{"compound": "the gas-phase ligand exchange Pt(CH2CHCH2)2 + GeH4 → PtH(CH2CHCH2) + GeH3CH2CHCH2", "method": "r2SCAN-D4//ωB97X-D3(BJ)", "remark": "not checked against measurements", "298 K reaction enthalpy [kJ/mol]": 123.4}
{"compound": "gas-phase protolysis Nb((CH3)3CN)(N(CH3)2)3 + H2O2 → Nb((CH3)3CN)(N(CH3)2)2(OOH) + HN(CH3)2", "method": "r2SCAN-D4//ωB97X-D3(BJ)", "remark": "the same calculation in ωB97M-V missed its lab check on activation energies; part of the path wasn't followed, so the barrier may be higher", "enthalpy of the singlet transition state relative to the separated reactants at 298 K [kJ/mol]": -48.4}
{"compound": "OC(O)CC(O)O(a) → OC(O)CCO(a) + O(a) on the Ir(100) facet", "method": "harmonic transition-state theory on rev-vdW-DF2", "remark": "this method missed its lab check on barriers; the saddle has no imaginary mode on a rigid slab", "log₁₀ of the forward rate constant kf (s⁻¹) at 200 °C": 5.9, "log₁₀ of the forward rate constant kf (s⁻¹) at 300 °C": 7.3, "log₁₀ of the forward rate constant kf (s⁻¹) at 400 °C": 8.3, "log10(k_rev/s⁻¹) at 300 °C, per site at unit coverages": 9.6}
{"compound": "rutile GeO₂", "system": "As_Ge–N_O center, ground-state structure at each charge state q", "method": "r2SCAN meta-GGA", "remark": "the supercell may bias an open shell's anisotropy; not checked against measurements", "algebraically smallest eigenvalue of Pij, the elastic dipole tensor, in the +1 charge state with EF at the valence-band edge (positive if the crystal expands) [eV]": -1.5, "second-largest principal value of the elastic dipole tensor Pij at q = +1 with the Fermi level at the valence band edge (positive sign for expansion) [eV]": 2.1, "highest elastic dipole principal value for the defect with charge +1, Fermi level at the top of the valence band (expansion positive) [eV]": 5.1}
{"compound": "Mo", "space_group": "Im3̄m, No. 229", "system": "brittle cleavage along a (100) sheet of V solutes occupying Mo lattice sites, V areal density 2.52 nm⁻², i.e. 1 per 4 in-plane primitive cells, uncharged cell, interlayer spacing 1.58 Å at the cut", "method": "r2SCAN+rVV10 on r2SCAN geometries", "remark": "the same calculation in r2SCAN missed its lab check; r2SCAN probably overstates the clean faces' magnetism", "change in relaxed cleavage energy per vanadium atom (energy of segregation from the crystal to the cleaved surface, negative means embrittlement) [eV]": -0.01, "change in relaxed work of separation ΔW_sep/W_sep,0 relative to the pure crystal [%]": -0.1}
{"compound": "a-Si₃N₄ surface (4.3 NH₂ nm⁻², 4.3 NH nm⁻²)", "system": "band of the rock of CH3 bonded to Si (the highest in wavenumber of 4 such; 3 modes per cell) at the reacting site after the step N-H* + SiMe3(NMe2) → N-SiMe3* + HNMe2, cell area 1.2 nm²", "method": "r2SCAN+rVV10", "remark": "such values missed their lab check in r2SCAN+rVV10; one small patch, and a learned potential made the glass; the product may have lower forms", "harmonic wave number of the lowest-energy mode in the band [1/cm]": 836, "harmonic wavenumber of the highest mode in the band [1/cm]": 873, "vibrational wavenumber (harmonic, probing field normal to the surface) [1/cm]": 870, "infrared absorption wavenumber (harmonic approx., in-plane field) [1/cm]": 853}
{"compound": "O-site N near the a-Al₂O₃/a-InGaZnO₄ interface", "system": "z = 1.8 Å into a-InGaZnO₄ (z = 0 at interface 2), bonding neighbors: 2 In, 2 Zn", "method": "TASK", "remark": "one site in one model; a metastable level in HSE06; the glass itself may hold the carrier; includes a wider rearrangement of the stack; not converged with the cell's size; an unsure charge correction; the same calculation in HSE06 missed its lab check", "(+4/+3) charge transition level above the VBM of amorphous InGaZnO₄ [eV]": 1.88, "(+3/+2) charge transition level above the VBM of amorphous InGaZnO₄ [eV]": 1.69}
{"compound": "gas-phase electron-impact dissociative ionization of Sc(iPr)Cl₂ to ScCl₂ + iPr⁺ + 2 e⁻", "method": "PBE0-D3(BJ)//ωB97X-D3(BJ)", "remark": "not checked against measurements", "thermochemical onset at 0 K [eV]": 10.07}
{"compound": "a-In-Ga-O (cation ratio In:Ga = 1:2)", "system": "In atom (bonded to 7 O; 3.45 Å from the defect) at an O vacancy holding two H (charge +2; as one H on metal and a hydroxyl; the missing O was bonded to 2 Ga; nearest metals Ga at 1.8 Å, Ga at 2.0 Å, Ga at 2.7 Å, In at 3.3 Å and In at 3.5 Å)", "method": "LAK on r2SCAN geometries", "remark": "such values missed their lab check, which had only other elements; a learned potential made the glass", "¹¹⁵In quadrupole coupling C_Q (eQV_zz/h) [MHz]": -91}
{"compound": "tungsten thermal ALD on the W(110) surface by alternating WCl₅ and (CH₃)₃CNH₂ pulses", "system": "doses: 10 Pa for 2 s then 100 Pa for 10 s, with 5 s purges", "method": "a mean-field microkinetic model on optB88-vdW//rev-vdW-DF2 (worse than guessing on published processes)", "remark": "this model missed its lab check; no growth of W, with solid WCl3 favoured; that may be false, as this functional puts deposition too far uphill", "net growth per cycle (GPC) of W at 200 °C [atoms/nm²]": 0.00, "net growth per cycle (GPC) of W at 300 °C [atoms/nm²]": 0.00}
{"compound": "amorphous Ga-Zn oxide (Ga:Zn = 1:2)", "system": "O atom (bonded to 1 Ga and 2 Zn; 3.42 Å from the defect) at an O vacancy holding one H (charge -1; as H on metal; the missing O was bonded to 3 Ga; nearest metals Ga at 1.5 Å, Ga at 1.9 Å, Ga at 2.0 Å, Zn at 2.5 Å and Zn at 3.4 Å)", "method": "r2SCAN meta-GGA", "remark": "not checked against measurements; a learned potential made the glass; it may ionize in a larger cell; metals trap two of the electrons, and in HSE06 such forms are almost never as stable as charge +1; without the cell's charged background, about 0.2 eV higher per unit of positive charge; with the core hole its sign may differ", "O 1s XPS binding energy shift (initial-state approximation) referenced to the mean of all O sites in the defect-free film [eV]": -0.30, "initial-state contribution to the O 1s binding energy shift, referenced to the same atom with no defect present [eV]": -0.29}
{"compound": "otherwise unpassivated InSb(110) surface", "system": "reaction AsH2C(CH3)3(g) + CH3* → AsHC(CH3)3* + CH4(g) (exchange with a surface group; the molecule's H atom bonds to the surface group's C atom, and the rest of the molecule stays on the surface) at a surface In atom, H bonded to a neighbouring Sb, A = 1.80 nm² per cell", "method": "ωB97M-V//r2SCAN+rVV10", "remark": "not checked against measurements", "activation barrier relative to the adsorbed state [eV]": 1.39, "ΔETS with reactants at infinite separation as reference [eV]": 0.38, "backward barrier from the adsorbed products [eV]": 1.58}
{"compound": "the reaction W(CH3)6* → W(CH2)(CH3)5* + H* on Si-terminated tetragonal WSi2(112) precovered with 14.5 Si per nm²", "system": "1.24 nm² cell", "method": "harmonic transition-state theory on RPBE//rev-vdW-DF2", "remark": "the search may have missed a lower arrangement of the layer; a lower path, on which other bonds change too, may exist; the barrier may be too low, as DFT didn't follow the whole path; may be too fast, as any rise to the separated fragments isn't counted", "common logarithm of the reaction probability per molecule striking the surface from the gas at 300 °C": -23.4}
{"compound": "a Si vacancy with added 3 H near the interface of pseudomorphic Si0.5Ge0.5 on Si(001)", "system": "3.4 Å into the Si from interface 1", "method": "HSE06 hybrid DFT", "remark": "one site in one model; not checked against measurements", "binding energy (positive if bound) relative to 3 separate atoms of interstitial H 6.8 Å into the Si (Fermi level at the VBM of Si0.5Ge0.5) [eV]": 6.37, "binding energy (positive if bound) relative to 3 separate atoms of interstitial H 6.8 Å into the Si (Fermi level at mid-gap of Si0.5Ge0.5) [eV]": 6.70, "binding energy (positive if bound) relative to 3 separate atoms of interstitial H 6.8 Å into the Si (Fermi level at the CBM of Si0.5Ge0.5) [eV]": 5.19}
{"compound": "amorphous In-Ga-Zn-O (In:Ga:Zn = 1:3:2)", "system": "O atom (bonded to 2 Ga and 1 Zn; 3.55 Å from the defect) at interstitial H (charge +1; as a hydroxyl; nearest metals Ga at 2.4 Å, Zn at 2.6 Å, Ga at 2.7 Å, Ga at 2.9 Å and Zn at 3.0 Å)", "method": "LAK on r2SCAN geometries", "remark": "such values missed their lab check; a learned potential made the glass", "¹⁷O quadrupole coupling constant (C_Q) [MHz]": 5.29}
{"compound": "rutile-type TiO₂–SnO₂ superlattice with (101) interfaces", "system": "monoclinic Pc, 1:3 cation planes per period, zero-stress geometry", "method": "r2SCAN+rVV10", "remark": "not checked against measurements", "O contribution to the valence band maximum": 0.99, "CBM Sn fraction": 0.42, "CBM O fraction": 0.39, "CBM Ti fraction": 0.19}
{"compound": "amorphous SiOₓ with x = 1.75 (modelled as Si40O70)", "system": "reaction Si-O + HCl → Si-Cl + H-O of one molecule with one Si-O bond, at one 1.65 Å bond picked for a low transition state, with the attacked Si bonded to 3 O and 1 Si, and the leaving O to 2 Si at an angle of 135° to the bond, at the transition state", "method": "r2SCAN+rVV10", "remark": "the glass is a bond-switching model", "Si···O separation of the attacked centre and the leaving atom [Å]": 2.18, "interatomic distance from the attacked Si center to the Cl of the reacting molecule [Å]": 2.26, "internuclear distance r from the transferred H to the Cl of the attacking molecule [Å]": 2.19, "interatomic distance between the departing O and the migrating H [Å]": 0.98}
{"compound": "aqueous-phase Ga–O bond scission by HF + H₃O⁺ in the Ga₂O₃ model cluster GaCl₂(H₂O)-OGa(OH)₂(H₂O)", "system": "3 additional explicit water molecules, 1 M preassociated etchant, incoming ligand binds to the metal first", "method": "LC-ωPBE-D3(BJ)/SMD//B3LYP-D4", "remark": "this method missed its lab check; includes the metal's uptake of water; the metal may hold too few waters; forms with a further bridge, which can be much lower, were left out", "Gibbs energy change ΔG for forming the prereaction complex from the separated reactants at 25 °C [kJ/mol]": -40.8, "ΔG_TS1 relative to the sum of the isolated reactants (Ga–F bond making, T = 25 °C) [kJ/mol]": -18.2, "ΔG of the intermediate vs. separated reactants (bond intact, new ligand other than H2O on the metal, 25 °C) [kJ/mol]": -37.8, "Gibbs free energy of the product complex relative to the separated reactants at 25 °C [kJ/mol]": -28.0}
{"compound": "F at an interstitial site in low-density amorphous InGaZnO₄, ρ = 5.53 g cm⁻³", "system": "site hosting it as a fluoride ion at q = -1, F bound to Ga, Zn and In at 2.03, 2.27 and 2.58 Å respectively, Fermi energy at the conduction band edge, ½F₂ reference", "method": "DD-PBE0", "remark": "a learned potential made the glass; not checked against measurements; one site in one model; includes a lasting rearrangement of the glass", "defect formation energy, q = -1 [eV]": -3.48}
{"compound": "gaseous PdCl2(tmeda)", "system": "name: dichloro(tetramethylethylenediamine)palladium", "method": "G0W0@ωB97X-D3(BJ)//ωB97X-D3(BJ)", "remark": "not checked against measurements", "binding energy of occupied level 7, counted from the highest, with levels of like energy grouped [eV]": 11.3, "binding energy of occupied level 8, counted from the highest, with levels of like energy grouped [eV]": 12.3, "binding energy of occupied level 9, counted from the highest, with levels of like energy grouped [eV]": 13.5, "binding energy of occupied level 10, counted from the highest, with levels of like energy grouped [eV]": 13.9, "binding energy of occupied level 11, counted from the highest, with levels of like energy grouped [eV]": 14.1, "binding energy of occupied level 12, counted from the highest, with levels of like energy grouped [eV]": 14.5}
{"compound": "reaction CoSi(s) + CoCp2(g) → Co2Si(s) + 15/2 C(s) + 5/2 CH4(g)", "method": "rev-vdW-DF2", "remark": "this method missed its lab check, putting depositions too far uphill", "ΔE_elec of reaction [eV]": -5.13, "reaction free energy at 200 °C with each gas at 1 bar [eV]": -5.80, "reaction free energy at 300 °C with each gas at 1 bar [eV]": -5.93, "reaction free energy at 400 °C with each gas at 1 bar [eV]": -6.04}
{"compound": "pre-reaction complex of the gas-phase protolysis In(CH₃)₃ + CH₃C(O)OH → In(CH₃C(O)O)(CH₃)₂ + CH₄", "system": "in the singlet electronic state", "method": "r2SCAN-D4//ωB97X-D3(BJ)", "remark": "not checked against measurements", "H_rel (298 K, separated reactants as zero) [kJ/mol]": -57.7}
{"compound": "monoclinic HfO2", "space_group": "P21/c", "system": "La on Hf's site next to interstitial Li, charge +1, spin 1/2, about C1 symmetry", "method": "DD-PBE0 on HSE06 geometries", "combined contribution of all hafnium atoms to the net spin magnetisation [electrons]": -0.03, "combined contribution of all lanthanum atoms to the net spin magnetisation [electrons]": 0.01, "combined contribution of all lithium atoms to the net spin magnetisation [electrons]": 0.00, "combined contribution of all oxygen atoms to the net spin magnetisation [electrons]": 1.02}
{"compound": "reaction AlH2(dmap)* → AlH2* + dmap* on Al/Cu-terminated θ-CuAl2(101)", "system": "dmap: 1-dimethylamino-2-propoxide", "method": "harmonic transition-state theory on RPBE//rev-vdW-DF2", "remark": "the barrier may be far too high, as the path may not begin at the reactant's lowest pose; DFT didn't follow the whole path", "log10(k_rev/s⁻¹) at 300 °C, per site at unit coverages": 8.8, "common logarithm of the reaction probability per molecule striking the surface from the gas at 300 °C": -8.8}